Calculated properties

OH-functionalized amorphous SiO₂ at 4.1 OH/nm², etch step (*O)Si(OH)3 + HF(g) → *OH + SiF(OH)3(g) (HF breaking the last Si-O back bond; once the site has reacted with 2 H2O), initial d(Si-O) = 1.61, 1.61, 1.63, 1.65 Å at the reacting Si, 1.63 Å bond broken, cell area 1.45 nm² by r2SCAN+rVV10 (remark: this method missed its lab check on barriers; one patch of a glass that a learned potential made; one site of one small amorphous model; the surface is metastable, as it has a lower form) => activation barrier (from the adsorbed state) 1.41 eV, transition-state energy (relative to the separated reactants) 0.70 eV, reverse barrier (from the adsorbed products) 1.54 eV